Calculated properties

Crystal  Theory  Central-atom-to-ligand Se-Cl distance [Å]  Central-atom-to-ligand Se-N distance [Å]  Partial charge on the central Se from IAO population analysis [e]  net atomic charge of the central selenium atom by Bader partitioning [e]
gaseous SeCl(NiPr2)  PBE0-D3(BJ)  2.248  1.762  0.41  0.70